Task: estimate the DFT (r2SCAN) result for tetragonal CoNi3Ga4 [I4/mmm].
Answer: Vzz at the Ga nucleus 0.76 ×10²¹ V/m², quadrupole asymmetry parameter for gallium 0.95, modulus of the gallium nuclear quadrupole coupling e²Qq/h 3.16 MHz and highest-frequency Ga NQR line 1.80 MHz

Q: What does DFT (r2SCAN) give for monoclinic K3(S2O7)(HSO4) [P21/c]?
A: The Vzz at the H nucleus is 2.56 ×10²¹ V/m², the quadrupole asymmetry parameter for hydrogen is 0.19, the modulus of the hydrogen nuclear quadrupole coupling e²Qq/h is 0.177 MHz and the highest-frequency H NQR line is 0.141 MHz.

Task: estimate the r2SCAN+rVV10 result for rhombohedral Rb3Y3PuTe8 [R-3m].
Answer: Vzz at the Rb nucleus -3.33 ×10²¹ V/m², quadrupole asymmetry parameter for rubidium 0.41, modulus of the rubidium nuclear quadrupole coupling e²Qq/h 10.8 MHz, highest-frequency Rb NQR line 5.53 MHz, Vzz at the Y nucleus -0.40 ×10²¹ V/m² and quadrupole asymmetry parameter for yttrium 0.56

Q: What does DFT (r2SCAN) give for wurtzite GeSi [P63mc]?
A: The Vzz at the Ge nucleus is 1.02 ×10²¹ V/m², the quadrupole asymmetry parameter for germanium is 0.00, the modulus of the germanium nuclear quadrupole coupling e²Qq/h is 4.82 MHz, the highest-frequency Ge NQR line is 0.803 MHz, the Vzz at the Si nucleus is 0.37 ×10²¹ V/m² and the quadrupole asymmetry parameter for silicon is 0.00.

Q: What does r2SCAN+rVV10 give for orthorhombic BaMgSe2 [Cmcm]?
A: The Vzz at the Ba nucleus is 4.20 ×10²¹ V/m², the quadrupole asymmetry parameter for barium is 0.74, the modulus of the barium nuclear quadrupole coupling e²Qq/h is 24.0 MHz, the highest-frequency Ba NQR line is 13.1 MHz, the Vzz at the Mg nucleus is 0.75 ×10²¹ V/m² and the quadrupole asymmetry parameter for magnesium is 0.43.

Q: What does DFT (r2SCAN) give for tetragonal ordered CuGa0.5Al0.5S2 [I-42m]?
A: The Vzz at the Cu nucleus is -1.83 ×10²¹ V/m², the quadrupole asymmetry parameter for copper is 0.00, the modulus of the copper nuclear quadrupole coupling e²Qq/h is 9.75 MHz, the highest-frequency Cu NQR line is 4.87 MHz, the Vzz at the Ga nucleus is 1.53 ×10²¹ V/m² and the quadrupole asymmetry parameter for gallium is 0.00.

Q: What does DFT (r2SCAN) give for Ni6ZnAl8 [R-3]?
A: The Vzz at the Ni nucleus is 0.92 ×10²¹ V/m², the quadrupole asymmetry parameter for nickel is 0.19, the modulus of the nickel nuclear quadrupole coupling e²Qq/h is 3.60 MHz, the highest-frequency Ni NQR line is 1.81 MHz, the Vzz at the Zn nucleus is 8.50 ×10²¹ V/m² and the quadrupole asymmetry parameter for zinc is 0.00.

Q: What does DFT (r2SCAN) give for BaAg2GeS4 [I-42m]?
A: The Vzz at the Ge nucleus is 1.11 ×10²¹ V/m², the quadrupole asymmetry parameter for germanium is 0.00, the modulus of the germanium nuclear quadrupole coupling e²Qq/h is 5.26 MHz, the highest-frequency Ge NQR line is 0.876 MHz, the Vzz at the S nucleus is 12.6 ×10²¹ V/m² and the quadrupole asymmetry parameter for sulfur is 0.67.

Task: estimate the r2SCAN+U result for tetragonal Na2Mn2O3 [P43212].
Answer: Vzz at the Na nucleus -1.66 ×10²¹ V/m², quadrupole asymmetry parameter for sodium 0.08, modulus of the sodium nuclear quadrupole coupling e²Qq/h 4.17 MHz, highest-frequency Na NQR line 2.09 MHz, Vzz at the Mn nucleus -6.20 ×10²¹ V/m² and quadrupole asymmetry parameter for manganese 0.78

Task: estimate the DFT (r2SCAN) result for monoclinic Pd2ZnAl8 [C2/m].
Answer: Vzz at the Pd nucleus -3.14 ×10²¹ V/m², quadrupole asymmetry parameter for palladium 0.29, modulus of the palladium nuclear quadrupole coupling e²Qq/h 50.0 MHz, highest-frequency Pd NQR line 14.8 MHz, Vzz at the Zn nucleus -2.80 ×10²¹ V/m² and quadrupole asymmetry parameter for zinc 0.28

Q: What does DFT (r2SCAN) give for cubic Sr2P7Br [P213]?
A: The Vzz at the Br nucleus is -4.93 ×10²¹ V/m², the quadrupole asymmetry parameter for bromine is 0.00, the modulus of the bromine nuclear quadrupole coupling e²Qq/h is 36.8 MHz and the highest-frequency Br NQR line is 18.4 MHz.

Task: estimate the DFT (r2SCAN) result for VRh3 [P63/mmc].
Answer: Vzz at the V nucleus -1.37 ×10²¹ V/m², quadrupole asymmetry parameter for vanadium 0.00, modulus of the vanadium nuclear quadrupole coupling e²Qq/h 1.73 MHz, highest-frequency V NQR line 0.370 MHz, Vzz at the Rh nucleus 2.51 ×10²¹ V/m² and quadrupole asymmetry parameter for rhodium 0.83